Calculated properties

According to DFT-r2SCAN, Li2O7P2Pd (space group Imma) has an energy above the convex hull of 7 meV atom⁻¹, a cohesive energy E_c of 4.97 eV atom⁻¹ and a D_calc of 3.27 g/cm³.
According to PBEsol+U, CuF2O3W (space group P21/m) has a frequency of the strongest IR mode of 635 cm-1, an integrated IR intensity (strongest peak) of 2340 km/mol, a sum of IR intensities of 6565 km/mol and a frequency of the highest polar LO mode of 1050 cm-1.
According to DFT-r2SCAN, AsO8Sc2V (space group I-4m2) (calculated at 600 K) has a median mean free path of heat-carrying phonons of 3.0 nm, a median phonon group velocity (heat-carrying modes) of 2.9 km/s and a thermal-conductivity-weighted median phonon lifetime of 0.80 ps.
According to HSE06+SOC, mobile electrons in Ag2CdSSnTe3 (space group Cm) has a thermoelectric power (TEP) at 600 K with doping of 1e+18 per cubic centimetre of -314 μV K⁻¹, a thermoelectric power (TEP) at 600 K with doping of 1e+19 per cubic centimetre of -152 μV K⁻¹ and a thermoelectric power (TEP) at 600 K with doping of 1e+20 per cubic centimetre of -87 μV K⁻¹.